When Al on N's site in wurtzite AlN (P63mc) (net spin 2 μB at charge +2 and 3 μB at charge +1) is calculated with DD-r2SCAN, the ΔQ (+2/+1) is 3.81 amu^½ Å and the maximum atomic displacement between charge states +2 and +1 is 0.47 Å. When Bi on La's site in hexagonal La2O3 (P-3m1) (net spin 1 μB at charge -1 and 0 μB at charge -2) is calculated with HISS (remark: one charge is never the lowest (negative U); the same atoms are lower as another defect), the ΔQ (-1/-2) is 4.58 amu^½ Å and the maximum atomic displacement between charge states -1 and -2 is 0.31 Å. When the indium-hydrogen pair (In(Ga)–H(i)) in GaN (gallium nitride) (spin magnetic moments of 1 and 0 μB in charge states 0 and -1, respectively, metastable in charge state 0) is calculated with DD-r2SCAN (remark: one charge is never the lowest (negative U); the pair isn't bound at some charges), the ΔQ (0/-1) is 2.10 amu^½ Å and the maximum atomic displacement between charge states 0 and -1 is 0.25 Å. We ran r2SCAN on the germanium-zinc pair (GeSi–ZnSi) in Si (silicon) (spin magnetic moments of 1 and 0 μB in charge states -1 and -2, respectively) and found that its ΔQ (-1/-2) is 1.08 amu^½ Å and its maximum atomic displacement between charge states -1 and -2 is 0.06 Å. When Ta on Al's site in α-Al2O3 (R-3c) (net spin 2 μB at charge 0 and 3 μB at charge -1) is calculated with HISS, the ΔQ (0/-1) is 1.06 amu^½ Å and the maximum atomic displacement between charge states 0 and -1 is 0.08 Å. When the tungsten-hydrogen pair (W(Hf)–H(i)) in ordered Hf0.5Zr0.5O2 (Pc, monoclinic) (spin magnetic moments of 1 and 2 μB in charge states 0 and -1, respectively, metastable in charge state -1) is calculated with r2SCAN, the ΔQ (0/-1) is 4.66 amu^½ Å and the maximum atomic displacement between charge states 0 and -1 is 0.58 Å. When an O vacancy near the interface of orthorhombic Hf0.5Zr0.5O2(100) on amorphous Al2O3 (2.1 Å into the orthorhombic Hf0.5Zr0.5O2 from interface 1, at a site bonded to 2 Hf + 1 Zr) is calculated with HSE06 (remark: one site in one model; this method missed its lab check; includes rebonding), the ΔQ (0/-2) is 6.9 amu^½ Å. We ran HISS on Re on Ga's site in zinc-blende GaP (F-43m) (net spin 1 μB at charge +1 and 0 μB at charge 0) and found that its ΔQ (+1/0) is 1.03 amu^½ Å and its maximum atomic displacement between charge states +1 and 0 is 0.04 Å.